Calculated properties

formula & space group & theory & remark & result \\
\hline
SrHg$_{2}$Sn$_{2}$ & C2/m & r²SCAN & - & elastic constant (C11) 59.6 GPa; elastic constant (C12) 30.8 GPa; elastic constant (C13) 22.0 GPa; elastic constant (C22) 84.4 GPa; elastic constant (C23) 34.6 GPa; elastic constant (C33) 79.0 GPa \\
CaMg15 & P-6m2 & r²SCAN & - & elastic constant (C11) 61.5 GPa; elastic constant (C12) 32.3 GPa; elastic constant (C13) 17.0 GPa; elastic constant (C33) 76.9 GPa; elastic constant (C44) 18.8 GPa \\
InSnSb & R3m & r2SCAN+rVV10 & - & elastic constant (C11) 61.7 GPa; elastic constant (C12) 23.9 GPa; elastic constant (C13) 29.9 GPa; elastic constant (C33) 67.6 GPa; elastic constant (C44) 25.4 GPa; elastic constant (C14) -4.3 GPa \\
Na$_{3}$FeSe$_{3}$ & P2$_{1}$/c & r²SCAN & - & elastic constant (C11) 39.4 GPa; elastic constant (C12) 14.0 GPa; elastic constant (C13) 18.1 GPa; elastic constant (C22) 41.4 GPa; elastic constant (C23) 17.9 GPa; elastic constant (C33) 44.0 GPa \\
Sc$_{3}$Ir$_{7}$P$_{4}$ & C2/m & r²SCAN & - & elastic constant (C11) 383 GPa; elastic constant (C12) 154 GPa; elastic constant (C13) 161 GPa; elastic constant (C22) 351 GPa; elastic constant (C23) 175 GPa; elastic constant (C33) 325 GPa \\
alpha-selenium dioxide & - & r2SCAN+rVV10 & - & elastic constant (C11) 39.6 GPa; elastic constant (C12) 25.2 GPa; elastic constant (C13) 6.6 GPa; elastic constant (C33) 152 GPa; elastic constant (C44) 9.8 GPa; elastic constant (C66) 9.3 GPa \\
La3Co4 & Immm & r²SCAN & - & elastic constant (C44) 23.6 GPa; elastic constant (C55) 12.4 GPa; elastic constant (C66) 19.6 GPa \\
CdBi$_{2}$ & Pnnm & r2SCAN+rVV10 & elastically unstable & elastic constant (C11) 60.1 GPa; elastic constant (C12) 52.8 GPa; elastic constant (C13) 30.8 GPa; elastic constant (C22) 72.0 GPa; elastic constant (C23) 34.1 GPa; elastic constant (C33) 83.8 GPa \\